Calculations on a two-dimensional crystal of InS with LDA yield an ionisation energy of 6.59 eV. Calculations on a two-dimensional crystal of GaSe with rev-vdW-DF2 yield an ionisation energy of 6.02 eV.